compound & space group & system & experiment & theory & result \\
\hline
AsSb$_{2}$Te$_{4}$ & No. 166 & - & - & rVV10 & density 6.125 g/cm³; mean distance to the nearest neighbour 3.049 Å; lattice constant a 4.453 Å; lattice constant c 39.25 Å; mean distance from the As site to its 6 nearest neighbours 3.031 Å \\
PbWO4 & I41/amd & - & PbWO4 (I41/a): density 8.52 g/cm³ & HSE & density 7.173 g/cm³; mean distance to the nearest neighbour 1.911 Å; lattice constant a 7.778 Å; lattice constant c 6.964 Å; mean distance from the Pb site to its 8 nearest neighbours 2.670 Å \\
InFeLa$_{2}$ & No. 123 & - & - & GGA-PBEsol & density 7.492 g/cm³; mean distance to the nearest neighbour 3.079 Å; lattice constant a 3.427 Å; lattice constant c 8.463 Å; mean distance from the La site to its 13 nearest neighbours 3.306 Å \\
MoMnAs & P-43m & +0.75% uniaxial strain along [110] & - & r²SCAN & density 8.131 g/cm³; mean distance to the nearest neighbour 2.434 Å; shortest distance from Mn to its first shell of neighbours 2.373 Å; longest distance from Mn to its first shell of neighbours 2.550 Å; mean transverse strain -0.245 % \\
AlCr$_{4}$Mn & No. 216 & - & - & r²SCAN & density 6.476 g/cm³; mean distance to the nearest neighbour 2.482 Å; lattice constant a 6.675 Å; mean distance from the Mn site to its 16 nearest neighbours 2.800 Å \\
Mo$_{2}$Cr$_{4}$Nb & No. 166 & - & - & r²SCAN & density 8.624 g/cm³; mean distance to the nearest neighbour 2.521 Å; lattice constant a 4.253 Å; lattice constant c 18.17 Å; mean distance from the Nb site to its 8 nearest neighbours 2.635 Å \\
Li$_{2}$C$_{2}$N$_{2}$SeS & No. 1 & P1 order with 67% unlike pairs & - & HSE & density 1.654 g/cm³; mean distance to the nearest neighbour 1.494 Å; lattice constant a 7.409 Å; lattice constant b 8.581 Å; lattice constant c 8.665 Å \\
TiMgO$_{3}$ & No. 167 & - & TiMgO3 (hexagonal, R-3): density 3.85 g/cm³ (298 K) & r²SCAN & density 3.898 g/cm³; mean distance to the nearest neighbour 1.960 Å; lattice constant a 5.177 Å; lattice constant c 13.23 Å; mean distance from the Mg site to its 12 nearest neighbours 2.657 Å \\